DFT results

* rhombohedral Co2Cu3Al2 in R3m, -0.5% isotropic strain within the (0001) plane: DFT-PBEsol total magnetic moment per atom 0.4 Bohr magnetons per atom
* tetragonal CoPtNi6 in P4/mmm: WC total magnetic moment per atom 0.7 Bohr magnetons per atom
* tetragonal Ba2TiRuO6 in P4/mmm: DFT-PBE total magnetic moment per atom 0.1 Bohr magnetons per atom
* monoclinic CdMnSeTe in Cm, -0.75% axial strain in the [100] direction: DFT-PBEsol total magnetic moment per atom 0.0 Bohr magnetons per atom
* orthorhombic TiHf2NbO8 in Cmmm, +2.4% isotropic strain within the (001) plane: WC total magnetic moment per atom 0.1 Bohr magnetons per atom
* TiAl in P-6m2: DFT (LDA) total magnetic moment per atom 0.0 Bohr magnetons per atom
* FeCl2, sheet: DFT-PBE total magnetic moment per atom 1.3 Bohr magnetons per atom
* tetragonal CaAgCoAs2 in I-4m2, -0.75% isotropic strain within the (110) plane: DFT-PBEsol (remark: not the ground state) total magnetic moment per atom 0.2 Bohr magnetons per atom
* tetragonal ZrVN2 in P4/mmm: DFT-r2SCAN (remark: doubtful) total magnetic moment per atom 0.5 Bohr magnetons per atom
* Co3Cu2 in P3m1, -2% biaxial strain in the (0001) plane: DFT-PBE total magnetic moment per atom 0.9 Bohr magnetons per atom
* Gd3Ir4Cd8 in Fm-3m: PBE+U total magnetic moment per atom 1.5 Bohr magnetons per atom
* cubic Co in Fm-3m: DFT-PBE total magnetic moment per atom 1.6 Bohr magnetons per atom [experiment: saturation moment per atom = 1.7 μB (close-packed cubic)]
* β-FeB in Pnma, +2% isotropic strain within the (001) plane: RPBE total magnetic moment per atom 0.6 Bohr magnetons per atom [experiment: unstrained FeB (FeB type, Pnma): saturation moment per atom = 0.56 μB (bulk magnetic measurements)]
* rhombohedral BiFeO3 in R3c, at 15 GPa: PBE0 total magnetic moment per atom 0.0 Bohr magnetons per atom [experiment: BiFeO3 (perovskite): saturation moment per atom = 0.01 μB (in a saturating field, 5 K, weak ferromagnetism of canted antiferromagnet, epitaxial film, SQUID magnetometry)]
* hexagonal Fe3TlTe3 in P63/m, +2% axial strain in the [0001] direction: DFT-PBEsol total magnetic moment per atom 0.9 Bohr magnetons per atom
* CdNi2O4 in Fd-3m, +0.75% biaxial strain in the (110) plane: DFT-PBEsol total magnetic moment per atom 0.3 Bohr magnetons per atom